Simulation summary

| Formula | Space group | System | Functional | Remark | Result |
|---|---|---|---|---|---|
| Co2Pt2Ni3 | C2/m | - | HSE06 | - | density of electronic states g(E) within roughly 0.2 eV on either side of the Fermi level 0.329 states/eV per atom; spin polarisation in the vicinity of the Fermi level -31.72 %; largest atomic spin magnetic moment 2.211 μ_B |
| RhPt5 | P4/mmm | palladium on the platinum site (Pd_Pt) (site 3 of 3), site fraction 1/45 | MS-PBEl | doubtful: it includes the strain energy of another functional's geometry | substitution energy 0.05 eV |
| (111)-oriented RhIn2 surface | Fm-3m | film thickness 10.9 Å | optB88-vdW | doubtful | density of electronic states g(E) within roughly 0.2 eV on either side of the Fermi level 0.518 states/eV per atom |
| Y5Ir3 | Cc | neutral iridium-site vacancy (V_Ir) (10-fold site), 32 atoms/cell | HSE12 | - | density of electronic states g(E) within roughly 0.4 eV on either side of the Fermi level 0.537 states/eV per atom |
| La4Zn3Si5 | P-6m2 | Ag substituting for Zn (site 1 of 2), 1 in 9 | r²SCAN | - | density of electronic states g(E) within roughly 0.4 eV on either side of the Fermi level 0.437 states/eV per atom |
| Ti5Zn2Al | I4/mmm | (100) surface, 9.9 Å film | r²SCAN | - | average nearest-neighbor distance 2.732 Å; film thickness (nucleus to nucleus) 7.898 Å; minimum interatomic distance 2.678 Å |
| Ag2Au6Sn | Immm | - | r²SCAN | - | cell volume per atom 18.1 Å^3/atom |
| VMo2CrN4 | P-6m2 | titanium on the molybdenum site (Ti_Mo), site fraction 1/8 | PBEsol | - | substitution energy -2.24 eV |
| Zr3Co2Sn3 | P-62m | - | r²SCAN | - | density of electronic states g(E) within roughly 0.4 eV on either side of the Fermi level 0.641 states/eV per atom |
| Sr2NiRu3Ge4 | C222 | - | SOGGA | - | density of electronic states g(E) within roughly 0.4 eV on either side of the Fermi level 0.506 states/eV per atom |
| GaBP2 | Pmc21 | neutral boron-site vacancy (V_B), relative to the pure elements, supercell of 32 atoms | PBEsol+D3 | doubtful: it includes the strain energy of another functional's geometry | formation enthalpy 2.56 eV |
| In15Ga9Te12As2Se10 | Cm | close pair | r²SCAN+D3(BJ) | doubtful: the reference from which the result counts may be unsound | pairwise interaction energy ΔE_int (positive = repulsive) -0.145 eV |
| (110)-oriented Sc2InAlN4 surface | P4/mmm | film thickness 4.4 Å | r²SCAN+D3(BJ)-ATM | - | ionization potential (IP) 3.93 eV |
| (100)-oriented Ga3NP2 surface | I-4m2 | film thickness 7.3 Å | r²SCAN | - | freestanding-film absorptance A(589 nm) 1.029 %; freestanding-film absorptance A(193 nm) 19.56 % |
| (110)-oriented CaInClBr2 surface | Cmcm | film thickness 12.2 Å | PBEsol | - | ionization potential (IP) 5.76 eV |
| Zn2SiF8 | C2/m | - | HSE06 | - | a-axis length 8.798 Å; lattice constant b 6.511 Å; c-axis lattice parameter 4.250 Å; D_calc 4.240 g/cm^3; average nearest-neighbor distance 1.797 Å; conventional-cell β 89.80 deg |